crystal & symmetry & case & theory & remark & theoretical energy gap [eV] \\
\hline
Y2Rh2Zn & C2/c & - & HSEsol & - & 0.0 \\
YZrAs & #129 & - & DFT-PBEsol & - & 0.0 \\
Zr$_6$VSb$_2$ & #189 & - & DFT (r2SCAN) & - & 0.0 \\
KNaPdS2 & Cmc21 & (010) surface, 16.5 Å film & hybrid DFT (HSE06) & - & 1.3 \\
TiMoAlC & #186 & - & DFT-PBEsol & - & 0.0 \\
Sn$_2$Ge$_2$SSe$_3$ & #8 & - & SG4 & doubtful: it relaxed to a cell whose proportions differ from the given one's by over 8% & 0.1 \\
Cd$_2$Si$_2$SbPAs$_2$ & #5 & - & hybrid DFT (HSE06) & - & 1.3 \\
(10-10)-oriented SrPd$_2$Ga surface & #194 & 11.3 Å thick film & hybrid DFT (HSE06) & - & 0.0 \\
RhCoNi$_2$Ag$_2$ & #1 & - & PBEsol+DMFT & - & 0.0 \\
(0 1 0)-oriented Hf$_2$TaNbO$_8$ surface & #35 & 10.2 Å thick film & HSE12s & - & 0.0 \\
(1 0 1)-oriented SrCuAsF surface & #129 & 11.0 Å thick film & hybrid DFT (HSE06) & - & 0.0 \\
(1 0 0)-oriented ordered Mg$_{0.4}$Zn$_{0.6}$Se surface & #119 & 4.1 Å thick film & HISS & - & 4.0 \\
(0001)-oriented Ag$_4$CuS$_2$ surface & #166 & 21.3 Å thick film & DFT (r2SCAN) & - & 0.0 \\
(0 1 0)-oriented Cs$_2$BaSn$_2$S$_4$ surface & #12 & 4.1 Å thick film & hybrid DFT (HSE06) & - & 2.0 \\
Sr3Zn2Sn2 & Immm & (100) surface, 11.4 Å film & hybrid DFT (HSE06) & - & 0.0 \\
(0 0 1)-oriented Ti$_8$AlSb$_2$ surface & #12 & 12.7 Å thick film & hybrid DFT (HSE06) & - & 0.0 \\
(0 0 1)-oriented LiVSi$_2$O$_6$ pyroxene surface & - & 7.4 Å thick film & DFT (r2SCAN) & doubtful & 0.0 \\
(0 0 1)-oriented AgInSn$_3$ surface & #12 & 11.6 Å thick film & hybrid DFT (HSE06) & - & 0.0 \\
V$_2$CoNi$_5$ & #139 & - & DFT-PBEsol & - & 0.0 \\
PuIn & P4/mmm & (110) surface, 6.6 Å film & DFT (LDA) & - & 0.0 \\
(1 1 0)-oriented Ni$_3$CuAl$_2$ surface & #123 & 4.1 Å thick film & PBEsol+DMFT & - & 0.0 \\
(10-10)-oriented Mg$_2$MnNi$_3$ surface & #194 & 4.2 Å thick film & PBEsol+SOC & - & 0.0 \\
Ti$_3$WNi$_2$ & #123 & - & hybrid DFT (HSE06) & - & 0.0 \\
MgHg$_3$S$_3$Se & #160 & - & hybrid DFT (HSE06) & - & 0.5 \\
In4AlP2Sb3 & Imm2 & (010) surface, 8.8 Å film & HISS+SOC & - & 1.2 \\
(1 1 0)-oriented Co$_3$Pt$_4$Cu surface & #123 & 5.7 Å thick film & HISS & - & 0.0 \\
Co$_2$Cu$_2$Ni & #12 & - & r2SCAN+rVV10 & - & 0.0 \\
In$_2$GaBSb$_4$ & #6 & - & DFT-PBEsol & - & 0.0 \\
Sr$_4$Zn$_2$As$_2$BiSb & #8 & - & hybrid DFT (HSE06) & - & 0.7 \\
Hf4CN3 & P-3m1 & (10-10) surface, 8.2 Å film & DFT (r2SCAN) & - & 0.0 \\
(0001)-oriented V$_3$N$_2$ surface & #167 & 9.4 Å thick film & OFR2 & - & 0.0 \\
(0 1 0)-oriented CrIr$_5$ surface & #65 & 22.7 Å thick film & hybrid DFT (HSE06) & - & 0.0 \\